Computed values

Compound & Symmetry & System & Method & Remark & Result \\
\hline
Au1 K1 S5 & Ibam & $\mathrm{Cl_{S}}$ defect, Wyckoff 8j, (x, y, z) = (0.07, 0.16, 0), defect E$_{f}$ minimized over growth conditions & r2SCAN with HSE06 band edges & - & formation energy (E$_{F}$ = E$_{g}$/2) 2.15 eV \\
θ-alumina & - & $\mathrm{N_{O}}$–$\mathrm{V_{O}}$ & hybrid DFT (HSE06) & - & E$_{bind}$ for ($\mathrm{N_{O}}$-$\mathrm{V_{O}}$) (q = +3) formed from $\mathrm{N_{O}}$ (q = +1) + $\mathrm{V_{O}}$ (q = +2) (positive if bound) -0.92 eV; E$_{bind}$ for ($\mathrm{N_{O}}$-$\mathrm{V_{O}}$) (q = +1) formed from $\mathrm{N_{O}}$ (q = -1) + $\mathrm{V_{O}}$ (q = +2) (positive if bound) 1.56 eV; E$_{bind}$ for ($\mathrm{N_{O}}$-$\mathrm{V_{O}}$) (q = -1) formed from $\mathrm{N_{O}}$ (q = -1) + $\mathrm{V_{O}}$ (q = 0) (positive if bound) 0.23 eV \\
C3 Sc4 & I$\bar{4}$3d & $\mathrm{Sc_{i}}$ defect, at the defect's most favorable μ limit & r2SCAN with HSE06 band edges & further charges may be stable & formation energy (E$_{F}$ = E$_{g}$/2) 6.42 eV \\
BaPtTeO6 & P312 & (11-22) surface, ending in O over 2 O, from the bulk band edges & hybrid DFT (HSE06) & - & ionisation energy 7.0 eV \\
half-Heusler TaCoSn & - & Sn–Ta antisite pair, charge: 0 & DFT (r2SCAN) & - & formation energy of a pair of neighbouring anti-site defects 3.00 eV \\
(110) Mg1 Nd1 Sn1 surface & I4/mmm & terminated by a half-occupied layer of Mg over NdSn & DFT (r2SCAN) & - & average surface stress (f$_{xx}$ + f$_{yy}$)/2 (positive in tension) 0.6 N/m \\
O9 Sb3 Y1 & P2$_{1}$/m & - & DFT (r2SCAN) & - & distance between the nearest antimony and oxygen atoms 1.88 angstrom; distance between the nearest yttrium and oxygen atoms 2.30 angstrom \\
Al3 As2 Cu1 Se2 & P$\bar{4}$m2 & $\mathrm{V_{As}}$ defect & r2SCAN with HSE06 band edges & further charges may be stable & charge-state transition level (-1/+1) referenced to the VBM 0.95 eV; charge-state transition level (-1/+1) under the CBM 1.08 eV; charge-state transition level (-2/-1) referenced to the VBM 1.95 eV; charge-state transition level (-2/-1) under the CBM 0.08 eV \\